Computed values

crystal; space group; system; method; remark; result
amorphous Si₃N₄ film surface with NH₂ and NH site densities of 4.3 and 4.3 nm⁻², respectively; -; reaction N-H* + Ru(EtCp)(dmpd) → N-Ru(dmpd)* + EtCpH (Ru(EtCp)(dmpd) = (2,4-dimethylpentadienyl)(ethylcyclopentadienyl)ruthenium), 1.16 nm² periodic slab, gas held at 10 Pa; transition-state theory on r²SCAN+rVV10; "this method missed its lab check on sticking probabilities; crowded by its periodic images; its edge-sharing tetrahedra may be unusually reactive; one patch of a glass that a learned potential made; the slab has a lower form; with estimated vibrations"; "log10 of the site-normalised net rate (s⁻¹) at 150 °C, parallel reactions not considered -17.9; log10 of the site-normalised net rate (s⁻¹) at 250 °C, parallel reactions not considered -14.4; log10 of the site-normalised net rate (s⁻¹) at 350 °C, parallel reactions not considered -12.1; log10 of the site-normalised net rate (s⁻¹) at 450 °C, parallel reactions not considered -10.5"
gas-phase dissociation LaCl2(OiPr) → LaCl(OiPr) + Cl; -; -; B2GP-PLYP-D3(BJ)//ωB97X-D3(BJ); not checked against measurements; D_0 5.23 eV
Si(100)-(2×1):Cl with one Cl on each dimer atom; -; "etch step (*Ge)(*Si)SiCl2 + Cl2(g) → (*Si)SiCl3 + *GeCl (Cl2 breaking the Si-Ge back bond; once the site has reacted with 1 Cl2; Ge in place of one of the site's Si neighbours), surface area of 1.18 nm² per cell"; HSE06-D3(BJ)//r²SCAN+rVV10; "not checked against measurements; includes the strain of a crowded layer"; "E_ads of the reactant prior to reaction (more negative = stronger binding) -0.19 eV; ΔE from the separated reactants to the product -2.34 eV"
clean InAs (110) facet; -; reaction Si (adatom) + In (top layer) → Si (top layer) + In (adatom) (an adatom's exchange into the top layer), A = 1.57 nm² per surface cell; HSE06-D3(BJ)//r²SCAN+rVV10; not checked against measurements; "ΔE‡ 0.47 eV; energy barrier of the reverse step 1.61 eV"
alpha-alumina; -; vacancy–silicon defect pair (v_Al–Si_Al), charge -1, spin 1/2, about C1 symmetry, nucleus: Al with 6 O at 1.91 to 1.93 Å, part of the defect, 3.75 Å from the atom with the most spin; r²SCAN on HSE06 geometries; the isotropic part lacks core polarization; "isotropic component of the aluminum-27 hyperfine interaction -0.58 MHz; ²⁷Al anisotropic hyperfine constant b (A∥ = a + 2b) 0.32 MHz"
a-Si₂N₂O surface with 1.7 NH₂ nm⁻², 3.4 OH nm⁻² and 3.4 NH nm⁻²; -; reaction O-H* + B2H6 → O-BH2* + BH3* + H2 (with further changes of bonds), 1.18 nm² periodic slab, gas held at 10 Pa; transition-state theory on HSE06-D3(BJ)//r²SCAN+rVV10; "r2SCAN+rVV10 missed its lab check on sticking probabilities; a lower path may exist; its edge-sharing tetrahedra may be unusually reactive; one patch of a glass that a learned potential made; other bonds change too; the slab has a lower form"; "log10 of the site-normalised net rate (s⁻¹) at 150 °C, parallel reactions not considered -4.8; log10 of the site-normalised net rate (s⁻¹) at 250 °C, parallel reactions not considered -3.7; log10 of the site-normalised net rate (s⁻¹) at 350 °C, parallel reactions not considered -2.9; log10 of the site-normalised net rate (s⁻¹) at 450 °C, parallel reactions not considered -2.3"
melt-quenched amorphous InGaZnO₄ (quench rate 3 K/ps); -; O atom (bonded to 3 In at 2.05 to 2.34 Å), sample 4, generated by quenching, no defect introduced; r2SCAN; "such values missed their lab check; a learned potential made the glass"; "¹⁷O quadrupole coupling C_Q (eQV_zz/h) 3.52 MHz; quadrupolar asymmetry 0.48"
clean CoSi₂(111) surface with Si–Co–Si trilayer termination; -; "O atom (in C2CoNO3; bonded to N) of reacted Co(CO)3(NO) (split into C2CoNO3 (on Co and Si) and CO (on Co)), surface coverage 0.91 nm⁻²"; r²SCAN+rVV10; other products may be lower; "O-N bond distance 1.15 Å; z coordinate relative to the highest non-hydrogen atom of the slab without adsorbate 3.3 Å"
HF₂⁻ attack on SiH(SiH₃)₂-H (a cluster representing silicon) with Si–H cleavage in water; -; extra explicit waters: 4, etchant: 1 M, mechanism: associative; PBE0-D3(BJ)/SMD//B3LYP-D4; "this method missed its lab check; the change with temperature is unreliable"; decadic logarithm of the Eyring–Polanyi rate per bond in s⁻¹ at 80 °C with etchant at 1 mol dm⁻³ 0.0
4H-silicon carbide; -; vacancy–phosphorus defect pair (v_Si–P_Si), 4H polytype, charge 0, spin 3/2, on the hexagonal site of Si and the quasi-cubic site of Si, about Cs symmetry, nucleus: Si with 4 C at 1.83 to 1.91 Å, 1.83 Å from the atom with the most spin; HSE06; the isotropic part lacks core polarization; "²⁹Si isotropic hyperfine coupling constant 10.1 MHz; ²⁹Si anisotropic HFCC A_aniso (A∥ = A_iso + 2A_aniso) -0.20 MHz"
CH2C(OH)CHCO adsorbed on Ru(0001); -; -; RPBE//rev-vdW-DF2; the same calculation in rev-vdW-DF2 missed its lab check; "ΔE_ads (negative for stable adsorption) -1.74 eV; formation energy E_f with respect to gaseous CH₄, H₂O and H₂ 5.77 eV"
pristine Mo(110); -; chlorotrimethylsilane adsorbed, A = 1.12 nm² per cell; optB88-vdW//r²SCAN+rVV10; not checked against measurements; molecular E_ads, negative for exothermic adsorption -0.76 eV
Ni solute at the Σ5(210)[001] STGB in fcc Ag; -; area per solute atom of 0.75 nm²; r2SCAN; not checked against measurements; energy change on moving the solute from a substitutional site in bulk Ag to its most stable site on either fracture surface -0.09 eV
pair of neutral F and Ca atoms in vacuum; -; F → Ca (at rest), vs. E_lab, classical scattering on the repulsive part of V(r), lowest state found; scalar-relativistic r²SCAN; not checked against measurements; "nuclear stopping cross section at 147 eV 142 eV Å²; nuclear stopping cross section at 442 eV 247 eV Å²; nuclear stopping cross section at 1474 eV 390 eV Å²; nuclear stopping cross section at 4422 eV 470 eV Å²"
cubic zirconium trialuminide; Pm3̄m; aluminum self-interstitial, most favourable hollow-site position identified, excluding dumbbell configurations; RPBE + dilute-defect thermodynamics; not checked against measurements; "Arrhenius formation energy at 300 °C at exact stoichiometry 3.31 eV; apparent defect formation energy at 300 °C, 0.2 at.% excess Al 3.12 eV; apparent defect formation energy at 300 °C, 0.2 at.% excess Zr 3.50 eV"
amorphous SiO₂ surface with 1.4 free OH/nm²; -; "etch step (*O)2SiF2 + H2O(g) → (*O)SiF2(OH) + *OH (H2O breaking the Si-O back bond; once the site has reacted with 1 HF), cleavage of the 1.60 Å bond of the Si initially coordinated by F at 1.58 and 1.58 Å and O at 1.59 and 1.60 Å, cell area 1.45 nm²"; RPBE//r²SCAN+rVV10; "not checked against measurements; one patch of a glass that a learned potential made; one site of one small amorphous model; the surface is metastable, as it has a lower form"; "E_ads = E(surface + reactant) − E(surface) − E(reactant) 0.15 eV; reaction energy ΔEr (product relative to isolated reactants) 0.27 eV; relative energy of the product at the best site found (separated reactants as zero) -0.50 eV"
pseudomorphic Cu on Ta(110); -; 1 monolayer; r²SCAN+rVV10; -; "workfunction 3.74 eV; closest film–substrate contact to Ta, first film layer 2.57 Å; Bader atomic charge averaged over the first layer -0.35 e; magnitude of the Hirshfeld spin population N↑ − N↓ per atom in the top layer 0.00 μ_B; surface-layer d-band centre with respect to the Fermi level -2.87 eV"
unsupported 8-cation-layer HfO₂ (112) slab cleaved from the tetragonal P42/nmc phase; -; indices based on a 3.6 × 3.6 × 5.2 Å unit cell, +1.5% in-plane biaxial strain, no adsorbates; r²SCAN+rVV10; not checked against measurements; "normal stress along the film's 5.12 Å in-plane cell edge for bulk material under identical strain (compression negative) 7.11 GPa; transverse in-plane stress in an equally strained bulk crystal (⊥ to the cell's 5.12 Å side, tension taken as positive) 1.35 GPa; absolute value of the bulk shear stress τxy at the film's strain (x along the 5.12 Å lattice vector, z along the film normal) 0.05 GPa"
KTaO₃ with the perovskite structure; -; coherently strained (001) film, biaxial ε∥ = -2%, P4mm symmetry, referred to pseudocubic axes with b ≥ a; PBEsol on r²SCAN+rVV10 geometries; not checked against measurements; "average Born effective charge of O along the a axis -3.24 e; average Born effective charge of O along the b axis -3.24 e; avg. O Born effective charge (BEC, cc component) -2.85 e"
Mo-site-doped 2H-MoS₂ (P63/mmc) with an atomic ratio Nb/(Mo + Nb) of 4.17% (7.7×10²⁰ cm⁻³); -; layered bulk crystal, periodic neutral dopants, pristine r2SCAN+rVV10 cell, no SOC; LAK on r²SCAN+rVV10 geometries; the same calculation in HSE06 missed its lab check; "theoretical band gap change of the undoped host at the same hole concentration in a jellium background 0.005 eV; optical mass of the pristine host at the same hole density with compensating jellium 0.855 m_e; unscreened plasmon energy of the undoped host at matched hole density in a homogeneous neutralizing background 1.11 eV"
amorphous oxide with a metal composition of In:Ga:Zn = 1:1:4; -; "H atom (neighbours In at 1.80 Å (which has 4 O), In at 2.05 Å (5 O); nearest O at 2.53 and 2.84 Å) at interstitial H (charge -1; as H on metal; nearest metals In at 1.8 Å, In at 2.0 Å, Zn at 3.0 Å, Zn at 3.0 Å and Zn at 3.2 Å)"; HSE06 on r²SCAN geometries; "such values missed their lab check, which had only other elements; a learned potential made the glass; usually not the lowest form at this charge; includes a lasting rearrangement of the glass"; "C_Q (e²qQ/h) of ²H 0.073 MHz; quadrupolar asymmetry 0.06"
tetragonal Hf₂Ni₂Sn intermetallic; P4/mbm; crystal structure from r2SCAN; r²SCAN + Boltzmann transport with a constant mean free path; "this method missed its lab check; so anisotropic that a polycrystal's value can lie far from the mean"; "nH(295 K) from the magnitude of the mean Hall coefficient 1.66 ×10²² cm⁻³; Hall mobility μH at 295 K per nanometer of mean free path 2.21 cm² V⁻¹ s⁻¹"
beta-gallium oxide; -; sulfur substituting for oxygen, threefold-coordinated O site (two octahedral Ga neighbors), neutral charge state, directionally averaged; HSE06 (partly with r²SCAN force constants) + T-matrix and Boltzmann transport; the same calculation in r2SCAN missed its lab check; "phononic thermal conductivity at 300 K with 1 × 10¹⁷ defects per cubic centimeter 16.2 W/m-K; lattice thermal conductivity κL (300 K, 1e18 defects/cm³) 16.2 W/m-K; κL at 300 K with 1 × 10¹⁹ defects/cm³ 16.1 W/m-K; κ_latt(300 K) at a defect concentration of 1×10²⁰ cm⁻³ 15.2 W/m-K; kL (300 K, defect conc. 1e21 cm⁻³) 11.1 W/m-K"
ZrSi2; Cmcm; (111) surface, outer planes as cut: Si/Si2/Si/Zr at depths of 0.0/0.8/1.6/1.7 Å, axes: 3.7 × 14.8 × 3.7 Å; rev-vdW-DF2; not checked against measurements; "surface energy σ (at mid-range chemical potentials) 2.1 J/m^2; surface energy σ (Si-poor limit) 2.1 J/m^2; surface energy σ (Si-rich limit) 2.1 J/m^2"
surface reaction Al(Me-amd)I(ads) → Al(Me-amd)(ads) + I(ads) on RhAl(110) with mixed Al/Rh termination; -; Me-amd: N,N'-dimethylacetamidinate; optB88-vdW//rev-vdW-DF2; "the same calculation in rev-vdW-DF2 missed its lab check; a pose with a barely broken bond is lower"; activation energy (Ea) relative to the adsorbed reactant state 0.03 eV
wurtzite gallium nitride; P6₃mc; titanium substituting for gallium, charge 0, spin 1/2, about Cs symmetry, nucleus: N with 3 Ga at 1.94 Å and 1 Ti at 2.04 Å, 2.04 Å from the atom with the most spin; r²SCAN on HSE06 geometries; -; "quadrupolar coupling constant CQ for nitrogen-14 -1.47 MHz; net spin within the atom's Voronoi cell 0.018 electrons"
amorphous oxide with a metal composition of In:Ga:Zn = 1:2:1; -; "O atom (bonded to 2 In and 1 Ga; 3.82 Å from the defect) at an O vacancy holding one H (charge -1; as H on metal; the missing O was bonded to 1 In and 2 Ga; nearest metals Ga at 1.9 Å, In at 2.5 Å, Ga at 2.7 Å, In at 3.0 Å and In at 3.6 Å)"; LAK on r²SCAN geometries; "such values missed their lab check; a learned potential made the glass; metals trap two of the electrons, and in HSE06 such forms are almost never as stable as charge +1; includes a lasting rearrangement of the glass"; ¹⁷O quadrupole coupling C_Q (eQV_zz/h) 4.90 MHz
amorphous oxide with a metal composition of In:Ga:Zn = 4:2:3; -; "O atom (bonded to 2 In and 2 Ga; 3.80 Å from the defect) at an O vacancy (charge +2; the missing O was bonded to 4 In; nearest metals In at 2.3 Å, In at 2.3 Å, In at 2.6 Å, In at 2.6 Å and In at 3.3 Å)"; HSE06 on r²SCAN geometries; "such values missed their lab check; a learned potential made the glass"; ¹⁷O quadrupole coupling C_Q (eQV_zz/h) -2.29 MHz
O at the Cu(111)/Al-terminated wurtzite AlN(0001) coincidence interface; -; Cu-site substitutional solute 0.5 Å off the interface plane, 1 solute per 0.72 nm², 13:9 surface-cell ratio, 13.9° in-plane rotation, AlN under -2.2% and -2.2% strain; r2SCAN; "not checked against measurements; an idealized interface, with no sites tried inside the AlN"; energy change on moving the solute from an interstitial site in bulk Cu to the segregation site -2.01 eV
a-SiC:H (42 at.% H, Si₄₀C₄₄H₆₀); -; reaction Si-Si + HF → Si-F + H-Si of one molecule with one Si-Si bond, single representative site, bond length 2.4 Å, nearest neighbors 1 H, 1 C and 2 Si for the attacked Si and 3 C and 1 Si for the leaving Si, whose other bonds lie at 89°, 111° and 119° to the breaking bond; PBE0-D3(BJ) on r²SCAN+rVV10 geometries; the glass is a bond-switching model; "theoretical supercell bandgap at the Γ point prior to insertion of the molecule 4.57 eV; theoretical band gap Eg of the simulation cell (Γ point, pre-reactive complex) 4.57 eV; theoretical cell bandgap at the Γ point after the reaction 4.58 eV"
gaseous NHF2; -; name: difluoroamine; ωB97M-V//ωB97X-D3(BJ); -; cation energy change on optimisation from the neutral molecule's geometry -1.09 eV
rs-AlN with 6.25 cation% B; -; unstressed, disorder represented by a single Al₄₅B₃N₄₈ quasirandom cell; PBEsol; not checked against measurements; cell parameter a 4.048 Å